Calculated properties

## beta-Si3N4 (P63/m), Au on Si's site, net spin 0 μB at charge -1 and 1 μB at charge -2, in a metastable form at charge -1
HISS results
mass-weighted displacement ΔQ between the charge states (-1/-2): 3.02 amu^½ Å
largest displacement of an atom between the charge states (-1/-2): 0.20 Å

## InGaZnO4 (#10), gallium–oxygen divacancy, with its cations ordered, on the O site with 2 Ga + 2 Zn neighbours at a mean 1.99 Å, net spin 1 μB at charge +2 and 2 μB at charge +1, in a metastable form at charge +2
DD-r²SCAN results
remark: may be a broken-symmetry spin state; one charge is never the lowest (negative U)
mass-weighted displacement ΔQ between the charge states (+2/+1): 3.04 amu^½ Å
largest displacement of an atom between the charge states (+2/+1): 0.15 Å

## O vacancy near the interface of SiO2 on the polar faces of GaN, 1.4 Å into the amorphous SiO2 from interface 2, the N face, (000-1), of GaN against SiO2, at a site bonded to 2 Si
HSE06 results
remark: one site in one model; includes a wider rearrangement of the stack; not converged with the cell's size; this method missed its lab check; includes rebonding
mass-weighted displacement ΔQ between the charge states (+2/0): 17.0 amu^½ Å

## low quartz (SiO2), fluorine dopant on an oxygen site, net spin 0 μB at charge +1 and 1 μB at charge 0
HSE06 results
remark: one charge is never the lowest (negative U)
mass-weighted displacement ΔQ between the charge states (+1/0): 6.17 amu^½ Å
largest displacement of an atom between the charge states (+1/0): 0.94 Å

## diamond cubic Si (Fd-3m), Ta on Si's site, net spin 0 μB at charge +1 and 1 μB at charge 0
HISS results
mass-weighted displacement ΔQ between the charge states (+1/0): 10.92 amu^½ Å
largest displacement of an atom between the charge states (+1/0): 0.74 Å

## 4H-SiC (#186), complex of a phosphorus dopant on a carbon site and a silicon vacancy, on the hexagonal site of C and the quasi-cubic site of Si, net spin 1 μB at charge -2 and 0 μB at charge -3, in a metastable form at charge -3
HSE06 results
remark: the same atoms are lower as another defect
mass-weighted displacement ΔQ between the charge states (-2/-3): 1.12 amu^½ Å
largest displacement of an atom between the charge states (-2/-3): 0.13 Å

## baddeleyite-type HfO2, iridium dopant on a hafnium site, net spin 3 μB at charge +2 and 2 μB at charge +1, in a metastable form at charge +1
DD-r²SCAN results
remark: the spin is unsure
mass-weighted displacement ΔQ between the charge states (+2/+1): 2.00 amu^½ Å
largest displacement of an atom between the charge states (+2/+1): 0.16 Å

## GaN, complex of a germanium dopant on a gallium site and the hydrogen interstitial, net spin 1 μB at charge +1 and 0 μB at charge 0, in a metastable form at charge 0
DD-r²SCAN results
remark: one charge is never the lowest (negative U); the pair isn't bound at some charges
mass-weighted displacement ΔQ between the charge states (+1/0): 2.23 amu^½ Å
largest displacement of an atom between the charge states (+1/0): 0.21 Å

## AlN, carbon dopant on a nitrogen site, net spin 0 μB at charge +3 and 1 μB at charge +2
r2SCAN results
remark: one charge is never the lowest (negative U); the spin is unsure; one charge would lose its carrier to a band
mass-weighted displacement ΔQ between the charge states (+3/+2): 2.12 amu^½ Å
largest displacement of an atom between the charge states (+3/+2): 0.33 Å

## Ge, substitutional gold, net spin 0 μB at charge -1 and 1 μB at charge -2
HISS results
remark: the spin is unsure
mass-weighted displacement ΔQ between the charge states (-1/-2): 2.38 amu^½ Å
largest displacement of an atom between the charge states (-1/-2): 0.09 Å

## GaP, complex of an oxygen dopant on a phosphorus site and a zinc dopant on a gallium site, net spin 1 μB at charge -1 and 0 μB at charge -2
HSE06 results
remark: one charge is never the lowest (negative U); the pair isn't bound at some charges
mass-weighted displacement ΔQ between the charge states (-1/-2): 8.84 amu^½ Å
largest displacement of an atom between the charge states (-1/-2): 0.84 Å

## A-type La2O3, oxygen vacancy, on the O site with 6 La neighbours at a mean 2.73 Å, net spin 0 μB at charge 0 and 1 μB at charge -1
HSE06 results
remark: one charge is never the lowest (negative U)
mass-weighted displacement ΔQ between the charge states (0/-1): 2.70 amu^½ Å
largest displacement of an atom between the charge states (0/-1): 0.10 Å